Simulation summary

Calculations on rhombohedral MoCo (R$\bar{3}$m) with RPBE (remark: not the ground state) yield an E$_{f}$ of 0.27 eV/atom. With HSE06, we obtain for monoclinic Li$_{2}$Nb$_{4}$O$_{11}$ (C2/m) (under an applied pressure of 9 GPa) a calculated E$_{g}$ of 4.04 eV. With GW (G0W0 from PBE), we obtain for trigonal HfSiC$_{2}$ (P3m1) a calculated E$_{g}$ of 1.56 eV. Calculations on Li4YTaO6 (C2) (+2.4% uniaxial strain along [100], other dimensions held) with PBE yield a hole effective mass (harmonic mean over directions) of 1.746 m0. With r2SCAN, we obtain for Pb3Si5 (Pmm2) (-2% biaxial strain in the (001) plane) a distance from silicon to the furthest atom in its first coordination sphere of 2.660 angstrom and an out-of-plane strain ε$_{⊥}$ for the (001) orientation of 2.589 %. With SevenNet-0 (machine-learned potential), we obtain for orthorhombic MnCoPtNi (Pmmm) a lowest zone-centre optic mode frequency (negative when imaginary) of 57.27 1/cm. With r²SCAN+D3(BJ)-ATM, we obtain for rhombohedral TiSiC$_{2}$ (R3m) ([0001] axis strained uniaxially by +1.6%) (remark: doubtful) a hole effective mass (harmonic mean over directions) of 1.394 m0. Calculations on rock-salt InAs (Fm-3m) with GFN1-xTB (tight binding) yield a C$_{11}$ of 297.6 GPa, a C$_{12}$ of -8.86 GPa and a C$_{44}$ of -5.80 GPa. With PBEsol, we obtain for tetragonal CoNi$_{2}$Pd (I$\bar{4}$m2) (constrained to the CoNi$_{2}$Cu lattice) a ⟨d$_{NN}$⟩ of 2.449 angstrom and a Pd-site bond length averaged over the 12 nearest neighbours of 2.467 angstrom. Calculations on CoNi2RuSi4 (Pm) (at 6 GPa) with r2SCAN yield a total magnetic moment per atom of 0.07 μB per atom. Calculations on orthorhombic ordered Mg$_{0.5}$Zn$_{0.5}$O (Pmc2$_{1}$) with PBEsol yield a lowest zone-centre optic mode frequency (negative when imaginary) of 95.59 1/cm. Calculations on orthorhombic Nb$_{3}$MoN$_{4}$ (Pmm2) ([010] axis strained uniaxially by +3%) with r2SCAN yield an a-axis length of 2.924 angstrom, a b of 5.888 angstrom, a cell length c of 5.043 angstrom, a mass density of 8.237 g cm⁻³, a ⟨d$_{NN}$⟩ of 2.227 angstrom and a d$_{min}$(N–first shell) of 2.219 angstrom.